DFT (r2SCAN) predicts that PbPdIrO6 (P-31c) has a Neel temperature of 101 K, a mean field temperature of 122 K, a Curie Weiss temperature of -97 K, a magnon bandwidth of 28 meV, a fastest magnon speed of 20 km/s and a slowest magnon speed of 10 km/s.

r2SCAN+rVV10 predicts that monoclinic In₂CdSe₂S₂ (C2) has a distance to the next valence band of 0.01 eV.